DFT-PBEsol gives HgAsP [P3m1, trigonal] (remark: without LO-TO splitting) a highest zone-center phonon frequency of 407 cm-1.

DFT-r2SCAN predicts that MgPt4PdSb [P4/mmm] (+1.5% biaxial strain in the (001) plane) has a lattice constant a of 4.022 Å, a lattice constant c of 7.404 Å, a density of 14.32 g/cm³, a mean distance to the nearest neighbour of 2.709 Å, a shortest distance from Sb to its first shell of neighbours of 2.677 Å and a longest distance from Sb to its first shell of neighbours of 2.677 Å.